{"compound": "LiLu(CN2)2", "space_group": "Pbcn", "method": "r²SCAN+rVV10", "calculated least direct gap [eV]": 3.93}